Computed values

1. Co4 Ni2 Ta1 Ti1 (Pmm2): GGA-PBEsol DOS near E$_{F}$ (about ±0.4 eV) 0.903 states/eV per atom, spin polarization near the Fermi level -35.32 %, largest local magnetic moment (spin contribution) 0.868 Bohr magnetons
2. Au1 Bi3 Cu5 Sn3 (P3m1), Au$_{i}^{0}$ center, 36 atoms per supercell: OFR2 DOS near E$_{F}$ (about ±0.4 eV) 0.383 states/eV per atom
3. Au13Cu2 (P-1), In substituting for Au (site 6 of 7), 1 in 26: DFT-LDA DOS near E$_{F}$ (about ±0.4 eV) 0.274 states/eV per atom
4. CoAl (P3m1), Cu substituting for Co (site 2 of 4), 25% Cu: BLYP DOS near E$_{F}$ (about ±0.4 eV) 0.857 states/eV per atom, spin polarization near the Fermi level -26.64 %, total magnetization of the cell 1.853 Bohr magnetons, largest local magnetic moment (spin contribution) 0.996 Bohr magnetons
5. cubic V$_{3}$Si: optB86b-vdW DOS near E$_{F}$ (about ±0.4 eV) 1.276 states/eV per atom
6. SrRh2As2 (P21/c), Y substituting for Sr, 1 in 8: HSE DOS near E$_{F}$ (about ±0.4 eV) 0.298 states/eV per atom
7. TiMo6Al (Pm-3): r²SCAN DOS near E$_{F}$ (about ±0.4 eV) 0.653 states/eV per atom
8. VMo4GeSi2 (C2/c), Al substituting for Ge, 1 in 4: GGA-PBEsol DOS near E$_{F}$ (about ±0.4 eV) 0.609 states/eV per atom
9. In1 Mg5 Rh4 (P4/mmm), Va$_{Mg}^{0}$ center (site 1 of 3), 40 atoms per supercell: optB88-vdW DOS near E$_{F}$ (about ±0.4 eV) 0.659 states/eV per atom
10. Hf2 In1 N1 (R3m), N$_{i}^{0}$ center, 28 atoms per supercell: r2SCAN+D3(BJ)-ATM DOS near E$_{F}$ (about ±0.4 eV) 0.362 states/eV per atom
11. Hf3Rh2NiGa3 (P31m): r2SCAN+SOC DOS near E$_{F}$ (about ±0.4 eV) 0.460 states/eV per atom
12. ordered CoSi$_{0.75}$Ge$_{0.25}$ (Cm): BEEF-vdW DOS near E$_{F}$ (about ±0.4 eV) 0.616 states/eV per atom, E$_{mix}$ (ref. CoGe and CoSi, both C2/m) 10.33 meV/atom
13. Ga3 La1 Ni1 (I4mm), Sn$_{Ga}$ center (6-fold site), on 1 of 15 sublattice sites: r²SCAN DOS near E$_{F}$ (about ±0.4 eV) 0.436 states/eV per atom
14. Ge1 La3 Pt3 (P-1): optB88-vdW DOS near E$_{F}$ (about ±0.4 eV) 0.753 states/eV per atom
15. Ag3Zn4Al4 (P-1): r2SCAN+SOC DOS near E$_{F}$ (about ±0.4 eV) 0.287 states/eV per atom
16. T′-La2CuO4 (I4/mmm), V substituting for Cu, 1 in 5: optB88-vdW DOS near E$_{F}$ (about ±0.4 eV) 0.100 states/eV per atom, spin polarization near the Fermi level -1.85 %, total magnetization of the cell 0.988 Bohr magnetons, largest local magnetic moment (spin contribution) 0.950 Bohr magnetons